compound  symmetry  theory  ΔH_f [eV atom⁻¹]
CuNi14As  Amm2, No. 38  r²SCAN  0.01
Tl2Mg2US6  C2/m  r²SCAN+rVV10  -1.21
HfZr3Bi2  Cmmm  r²SCAN  -0.30
VCaF6  P-1, No. 2  r²SCAN+U  -3.50
Y6C2AsSe3  C2/m, No. 12  r²SCAN  -1.59
NH4CuCl3  P-4m2, No. 115  r²SCAN+U  -0.66
C13H14BrN3O2  P-1, No. 2  r²SCAN+rVV10  -0.18
NbPd3Ba4O12  R-3m, No. 166  r²SCAN  -2.08